Calculated properties

When cubic potassium niobate (+1% biaxial strain in the (001) plane) is calculated with GGA-PBE, the E_strained − E_unstrained is 3.079 meV atom⁻¹ and the ⟨σ_∥⟩ (tension positive) is 4.012 GPa.

When silver copper sulfide (Cmcm, No. 63) (+0.75% biaxial strain in the (100) plane) is calculated with GGA-PBEsol, the E_strained − E_unstrained is 0.178 meV atom⁻¹.

When GaAlPSb (Pmm2, No. 25) (-1% biaxial strain in the (010) plane) is calculated with GGA-PBEsol, the E_strained − E_unstrained is 2.077 meV atom⁻¹ and the ⟨σ_∥⟩ (tension positive) is -1.382 GPa.

We ran CHGNet 0.3.0 (machine-learned potential) on 2H-silver aluminate (+1.5% biaxial strain in the (0001) plane) and found that its E_strained − E_unstrained is 4.137 meV atom⁻¹ and its ⟨σ_∥⟩ (tension positive) is 3.955 GPa.

When Mg3Ti2O7 (Cmc21, No. 36) (+2.4% biaxial strain in the (001) plane) is calculated with PET-MAD-S 1.6 (machine-learned potential), the E_strained − E_unstrained is 10.75 meV atom⁻¹ and the ⟨σ_∥⟩ (tension positive) is 6.916 GPa.

We ran MACE-MPA-0 (machine-learned potential) on GaScAl2O6 (R3) (-0.8% biaxial strain in the (11-20) plane) and found that its E_strained − E_unstrained is 1.368 meV atom⁻¹ and its ⟨σ_∥⟩ (tension positive) is -2.833 GPa.

We ran rigid-ion Morse (force field) on t-zirconia (-3.6% biaxial strain in the (001) plane) (remark: doubtful) and found that its E_strained − E_unstrained is 72.23 meV atom⁻¹ and its ⟨σ_∥⟩ (tension positive) is -31.00 GPa.

We ran DFT-LDA on TiSnS3Se (P3m1, No. 156) (+2.4% biaxial strain in the (0001) plane) and found that its E_strained − E_unstrained is 11.13 meV atom⁻¹ and its ⟨σ_∥⟩ (tension positive) is 3.428 GPa.

When lead zirconate (P4mm, No. 99) (+3.6% biaxial strain in the (100) plane) is calculated with GGA-PBEsol, the E_strained − E_unstrained is 23.04 meV atom⁻¹ and the ⟨σ_∥⟩ (tension positive) is 6.503 GPa.

We ran GGA-PBE on A15 V3As (+0.5% biaxial strain in the (110) plane) and found that its E_strained − E_unstrained is 0.670 meV atom⁻¹ and its ⟨σ_∥⟩ (tension positive) is 1.701 GPa.

We ran GFN1-xTB (tight binding) on zinc-blende InP (F-43m) (-2% uniaxial strain along [110]) and found that its E_strained − E_unstrained is 2.413 meV atom⁻¹ and its stress along the uniaxial loading direction (positive for tension) is -1.464 GPa.

When Ti4AlN3 (P63/mmc, No. 194) (+2% biaxial strain in the (0001) plane, other dimensions held) is calculated with GFN1-xTB (tight binding), the E_strained − E_unstrained is 11.46 meV atom⁻¹ and the ⟨σ_∥⟩ (tension positive) is 8.443 GPa.